CrVO4-type TiPO4 [Cmcm] | r2SCAN+U | modulus of elasticity in shear 66 GPa | Young modulus 165 GPa
Tl5Nb2S4Br9 [#71] | r2SCAN+rVV10 | modulus of elasticity in shear 10 GPa | Young modulus 25 GPa
TaNi4Al3 [#166] | DFT-r2SCAN | modulus of elasticity in shear 69 GPa | Young modulus 185 GPa
Mn3Fe5 [Cmmm] | DFT-r2SCAN | modulus of elasticity in shear 59 GPa | Young modulus 151 GPa
Hf2W3Re2 [#139] | DFT-r2SCAN | modulus of elasticity in shear 120 GPa | Young modulus 309 GPa
Mn2SnS4 [#62] | DFT-r2SCAN | modulus of elasticity in shear 25 GPa | Young modulus 66 GPa
Ba2ZnP2 [#72] | r2SCAN+rVV10 | modulus of elasticity in shear 23 GPa | Young modulus 59 GPa
Sc2InC MAX phase | DFT-r2SCAN | modulus of elasticity in shear 61 GPa | Young modulus 150 GPa